DFT results

formula  space group  system  theory  remark  γ_surf [J/m2]
tetragonal HfZr3CN3  P4mm, tetragonal  (110) surface plane, t_film = 9.1 Å  r2SCAN+SOC  doubtful: it includes the strain energy of another functional's geometry  1.58
tetragonal IrPtGe4 (iridium platinum germanide)  I41/amd, tetragonal  (110) surface plane, t_film = 4.2 Å  r2SCAN+rVV10+SOC  doubtful: it includes the strain energy of another functional's geometry  1.22
Fe3Pt2Ni5  P4/mmm  (110) surface, 3.7 Å film  HSE  doubtful: it includes the strain energy of another functional's geometry  1.87
monoclinic TaPt2Se3Te3  Cm, monoclinic  (010) surface plane, t_film = 5.8 Å  r²SCAN  -  0.52
Ca2Ru3O8  C2/m  (110) surface, 9.9 Å film  GGA-PBEsol  doubtful  1.03
trigonal Pt3Pd2Zn4 intermetallic  P-3m1, trigonal  (11-20) surface plane, t_film = 4.3 Å  GGA-PBEsol  -  1.57
cubic MgIrRhAl intermetallic  F-43m, cubic  (110) surface plane, t_film = 10.7 Å  HSE  doubtful: it includes the strain energy of another functional's geometry  2.16
tetragonal CaLa5 intermetallic  P4/mmm, tetragonal  (110) surface plane, t_film = 10.3 Å  MACE-MPA-0 (machine-learned potential)  -  0.60
RbZnP  P-6m2  (11-20) surface, 6.1 Å film  HSE  -  0.45
tetragonal TiAu2 intermetallic  I4/mmm, tetragonal  (101) surface plane, t_film = 15.8 Å  SOGGA  doubtful: it includes the strain energy of another functional's geometry  2.27
tetragonal CdHg2Zn2Te5 (cadmium mercury zinc telluride)  I-4m2, tetragonal  (100) surface plane, t_film = 6.7 Å  vdW-DF3-opt2  doubtful: it includes the strain energy of another functional's geometry  0.33
Cu3Au-type Pt3In  -  (111) surface plane, t_film = 11.5 Å  HSE  doubtful: it includes the strain energy of another functional's geometry  1.43
monoclinic Cd2ZnS2Te  Cm, monoclinic  (010) surface plane, t_film = 4.1 Å  PET-OMat-S (machine-learned potential)  -  0.19
trigonal Cu2FeAlO4 (copper iron aluminum oxide)  P-3m1, trigonal  (11-20) surface plane, t_film = 4.2 Å  rigid-ion Morse (force field)  -  1.76
Ti5In  Amm2  (010) surface, 5.9 Å film  r2SCAN+D3(BJ)  doubtful: the cells may differ in a second way, such as a distortion that only some of them made, so their differences needn't come from the stated change  1.94
trigonal Fe2CoNi3 intermetallic  P-3m1, trigonal  (11-20) surface plane, t_film = 6.2 Å  r²SCAN  -  2.34
tetragonal CdCN2  I-42d, tetragonal  (110) surface plane, t_film = 6.9 Å  PET-OMAD-S (machine-learned potential)  -  0.27
monoclinic Pb2CdSeTe2  C2/m, monoclinic  (100) surface plane, t_film = 13.0 Å  PET-OMat-S (machine-learned potential)  -  0.21
rhombohedral CaIrO3 (calcium iridium oxide)  R-3, rhombohedral  (0001) surface plane, t_film = 4.8 Å  optB88-vdW  doubtful: it includes the strain energy of another functional's geometry  1.07
Al2PSb  I-42d  (110) surface, 10.3 Å film  DFT-LDA  doubtful: it includes the strain energy of another functional's geometry  0.86
monoclinic Nb10Mo intermetallic  C2/m, monoclinic  (001) surface plane, t_film = 12.3 Å  r2SCAN+SOC  doubtful: it includes the strain energy of another functional's geometry  2.52
tetragonal TiNbRu2 intermetallic  P4/mmm, tetragonal  (110) surface plane, t_film = 10.8 Å  GGA-PBEsol  -  2.56
beta1-Ni3Si  -  (311) surface plane, t_film = 5.2 Å  PET-OMat-S (machine-learned potential)  -  2.26
orthorhombic RuNi4 intermetallic  Immm, orthorhombic  (001) surface plane, t_film = 6.2 Å  r²SCAN  -  2.42